DD-PBE0 on HSE06 geometries predicts that interstitial Nb in diamond cubic Si [Fd-3m] (charge 0, spin 1/2, about C3v symmetry, nucleus: Nb with 10 Si at 2.45 to 2.81 Å, part of the defect and with the most spin) (remark: transition-metal guests' couplings missed their lab check; sensitive to the k-mesh; the orbital term is left out, and may be large) has an anisotropic hyperfine constant b of ⁹³Nb (A∥ = a + 2b) of 25.1 MHz.
LAK with a full core hole on r²SCAN geometries predicts that an O atom (neighbours Ga at 1.88 Å (which has 5 O), Ga at 1.92 Å (5 O), Ga at 1.96 Å (5 O)) in Ga2O3 (amorphous) (pristine structure from quench run 4, 1 eV line broadening, absolute energy scale set by the measured peak of ZnO) (remark: not checked against measurements; a learned potential made the glass) has an O K-edge σ_abs at peak 1 of 2 of 1.13 Mb and an O K-edge XAS intensity at the top of peak 2 of 2 (as a cross section) of 0.77 Mb.
DD-PBE0 on HSE06 geometries predicts that the (H_i + O_i) complex in bixbyite In2O3 [Ia-3] (charge 0, spin 1/2, about C1 symmetry, nucleus: In with 7 O at 2.16 to 2.39 Å and 1 H at 2.43 Å, 2.18 Å from the atom with the most spin) (remark: this charge is never the stable one) has an e²Qq/h of ¹¹⁵In of 101 MHz and a Voronoi spin population of the atom of -0.003 electrons.
r²SCAN gives an ordered alloy formed by replacing 1 out of every 8 Al atoms with Mn in AlN [P6_3mc] (wurtzite-type, uncharged Al7MnN8 cell in space group P3m1, [0001] tensile loading with all other stresses relaxed to zero) a μ_tot (per 16-atom cell, 0% tensile strain) of 4 Bohr magnetons, a μ_tot (per 16-atom cell, 1% tensile strain) of 4 Bohr magnetons, a μ_tot (per 16-atom cell, 2.5% tensile strain) of 4 Bohr magnetons, a μ_tot (per 16-atom cell, 5% tensile strain) of 4 Bohr magnetons, a μ_tot (per 16-atom cell, 7.5% tensile strain) of 4 Bohr magnetons and a μ_tot (per 16-atom cell, 10% tensile strain) of 4 Bohr magnetons.
ωB97X-D3(BJ) gives gaseous Zr(NEtMe) (name: (ethylmethylamido)zirconium) (remark: a ground state's spin is unsure) a charge on the Zr atom from Hirshfeld population analysis (HPA) of 0.09 e, a net charge on the NEtMe moiety from Hirshfeld population analysis of -0.08 e, a Hirshfeld N_α − N_β for the Zr atom of 0.99 and a Hirshfeld spin population on the NEtMe ligand of 0.01.
transition-state theory on r²SCAN+rVV10 (no better than guessing on published processes) gives the initial uptake of tricarbonyl(trimethylenemethane)ruthenium after the inhibitor aniline (100 Pa; a full layer wherever it stays) on bare Co(0001) versus amorphous SiO2 with 4.1 OH per nm² (precursor at 10 Pa) (remark: this method missed its lab check on sticking probabilities; first steps on ideal surfaces, not a film's selectivity; one patch of a glass that a learned potential made; the limits are for a further step that takes 1 s or no time; the reference surface relaxed to a lower form; the slab has a lower form; this approach missed its lab check on selectivity; uptake on Co(0001) is rough) a lower bound on the base-10 logarithm of the uptake rate on Co(0001) relative to SiO2 at 250 °C of 0.2, a lower bound on the base-10 logarithm of the uptake rate on Co(0001) relative to SiO2 at 350 °C of 0.2, a log10(uptake rate on Co(0001) / uptake rate on SiO2) at 250 °C, upper limit of 1.7 and a log10(uptake rate on Co(0001) / uptake rate on SiO2) at 350 °C, upper limit of 3.5.
RPBE predicts that silver at the Σ17 (410)[001] symmetric tilt boundary in face-centered cubic copper (solute coverage of one atom per 0.79 nm²) (remark: the same calculation in r2SCAN missed its lab check) has an E_seg at the most favorable segregation site, relative to a substitutional site in bulk Cu (negative if bound) of -0.73 eV.
HISS gives an N vacancy in the near-interface region of a SiO2/Si3N4 heterostructure (3.6 Å from interface 2 in a-Si3N4, coordinated by 3 Si) (remark: one site in one model; the same calculation in HSE06 missed its lab check) a U_eff (q = -1) of 0.81 eV.
CCSD(T)//ωB97X-D3(BJ) gives the gas-phase ion-pair formation e⁻ + H2 → H⁺ + H⁻ + e⁻ (parent molecule: hydrogen) (remark: not checked against measurements) a thermodynamic threshold energy at 0 K of 17.31 eV.
scalar-relativistic r²SCAN gives an isolated pair of neutral Ge and Kr atoms (lowest electronic state found, head-on collision, by centre-of-mass energy) (remark: not checked against measurements) a minimum interatomic separation R_min in a collision at 1 eV of 2.228 Å, a minimum interatomic separation R_min in a collision at 3 eV of 1.978 Å, a minimum interatomic separation R_min in a collision at 10 eV of 1.674 Å, a minimum interatomic separation R_min in a collision at 30 eV of 1.390 Å, a minimum interatomic separation R_min in a collision at 100 eV of 1.080 Å and a minimum interatomic separation R_min in a collision at 300 eV of 0.826 Å.
r²SCAN+rVV10 gives a perovskite (CaTiO3)_8 cell with N occupying 1 and F occupying 1 of the O positions (relaxed to zero stress, lowest-energy configuration sampled, SG P1) (remark: not checked against measurements) an O weight at the valence band maximum (VBM) of 0.49, a N weight at the valence band maximum (VBM) of 0.38, a Ti weight at the valence band maximum (VBM) of 0.08, a CBM Ti fraction of 0.93 and a CBM O fraction of 0.05.
r²SCAN+rVV10//rev-vdW-DF2 predicts that the dissociation of adsorbed Al(CH3CH(CH2)CH3)I2 into adsorbed AlI2 and adsorbed CH3CH(CH2)CH3 on Al/Sc-terminated Al3Sc(111) (remark: the same calculation in rev-vdW-DF2 missed its lab check) has a reaction barrier measured from the adsorbed reactant of 1.22 eV and an E_a,app (from the gas-phase reactant) of -1.26 eV.
rev-vdW-DF2 predicts that TiF2* → TiF* + F* on N/Ti-terminated TiN(100) has a d_TS(Ti-F), breaking bond of 2.82 Å, a magnitude of the TS imaginary frequency with the slab atoms held fixed of 40 cm^-1, a q_Bader(ads) at the TS of -0.05 e and a zero-point energy correction to the forward activation energy of -0.02 eV.
LAK on r²SCAN geometries predicts that an O atom (bonded to 1 In and 2 Ga at 1.84 to 2.12 Å) in non-crystalline In–Ga–Zn oxide with [In]:[Ga]:[Zn] = 4:2:3 (non-defective cell, melt-quench realization 5) (remark: such values missed their lab check; a learned potential made the glass) has a ¹⁷O quadrupolar coupling constant C_Q of 4.98 MHz.
r²SCAN+rVV10 predicts that CF3COOH on the bare CoSi2(111) surface, terminated by a complete Si-Co-Si trilayer (molecular adsorption, coverage 0.91 nm⁻²) (remark: distant slab atoms move, so it may depend on the cell's size; at best metastable, as a reacted form is lower in r2SCAN+rVV10) has a shortest C-Si bond length between adsorbate and surface of 2.03 Å, a shortest O-Si bond length between adsorbate and surface of 1.73 Å, a largest change in C–O bond distance upon adsorption of 0.209 Å, a largest change in d(C–C) from the free to the adsorbed molecule of -0.012 Å and a largest change in C–F bond distance upon adsorption of 0.012 Å.
HSE gives a Ti_i center in corundum (Al2O3) (remark: a lower state may be missing; the guest may have taken a host atom's site; less sure for a partly filled d or f shell; the host's gap may be too narrow; this method missed its lab check) a (4+/3+) level relative to the valence band maximum of 2.79 eV, a (4+/3+) level's depth below the conduction band minimum of 5.32 eV, a (3+/2+) level relative to the valence band maximum of 4.99 eV and a (3+/2+) level's depth below the conduction band minimum of 3.12 eV.